* lanthanum ruthenium telluride (La3RuTe) (space group Pnma): r2SCAN+rVV10 n(Te 5s) per atom summed over filled states 1.6, centroid of the occupied Te 5s PDOS (EF = 0) -12.24 eV, n(Te 5p) per atom summed over filled states 4.4, centroid of the occupied Te 5p PDOS (EF = 0) -4.08 eV
* bismuth tin sulfide (BiSn3S6) (space group P21/m): r2SCAN+rVV10 n(Bi 6s) per atom summed over filled states 2.0, centroid of the occupied Bi 6s PDOS (EF = 0) -10.86 eV, n(Bi 6p) per atom summed over filled states 2.2, n(Sn 5s) per atom summed over filled states 1.5, centroid of the occupied Sn 5s PDOS (EF = 0) -7.03 eV, n(Sn 5p) per atom summed over filled states 1.8
* LaEuIr2B2N2 (space group P4mm): r2SCAN n(N 2p) per atom summed over filled states 4.0, centroid of the occupied N 2p PDOS (EF = 0) -3.50 eV
* C13H10Cl2N2O (space group P-1): r2SCAN+rVV10 n(C 2p) per atom summed over filled states 2.6, centre of gravity of the occupied C 2p states with respect to the top of the valence band -5.06 eV, n(H 1s) per atom summed over filled states 0.6, centre of gravity of the occupied H 1s states with respect to the top of the valence band -5.20 eV, n(O 2p) per atom summed over filled states 4.6, centre of gravity of the occupied O 2p states with respect to the top of the valence band -3.55 eV